DFT results

crystal	space group	case	functional	remark	E_form [eV atom⁻¹]
MoNi2Cu	P-6m2, hexagonal	-	PET-OMat-S (machine-learned potential)	-	0.10
SrSnHfZrO6	R3m, rhombohedral	-	PBEsol	doubtful: it includes the strain energy of another functional's geometry	-2.94
PdCoSi2	P2_1/m, monoclinic	-	PBE	-	-0.54
CsCl-type LiAu	Pm-3m	-	PBE	-	-0.55
MnPdF4	I4/mcm, tetragonal	-	PBE+U	-	-2.17
AgGa2	I4/mmm, tetragonal	-	PET-MAD-S 1.6 (machine-learned potential)	-	0.07
LaScO3 (lanthanum scandium oxide)	I4/mcm, tetragonal	-	SevenNet-0+D3(BJ) (machine-learned potential)	-	-3.62
In3Ga2AlSb6	P3m1	P3m1 order with 25% unlike pairs	MACE-MPA-0 (machine-learned potential)	-	-0.13
BaSrHf2O6	P4/mmm	-	r2SCAN	-	-3.74
Mn5Ga3Al2	C2/m	-	PBEsol	doubtful: it includes the strain energy of another functional's geometry	-0.18
Ga4TeSeS2	Fmm2, orthorhombic	-	PBE	doubtful: it includes the strain energy of another functional's geometry	-0.46
Ga2TeS	R-3m, rhombohedral	-	WC	doubtful: it includes the strain energy of another functional's geometry	-0.30